Computed values

Crystal & System & Method & Remark & Lattice constant along the armchair axis [Å] & Lattice constant along the zigzag axis [Å] & Thickness between its outer atomic planes [Å] & Polar displacement of the metals along the armchair axis [Å] & Electrostatic potential step (vacuum above minus below) [V] \\
\hline
an SnS-type monolayer of SnSiSSe (Si and Se above, Sn and S below) & relaxed from a polar start & r2SCAN+rVV10 & not checked against measurements; another form is lower than the polar one & 4.683 & 3.708 & 2.70 & 0.626 & -0.956 \\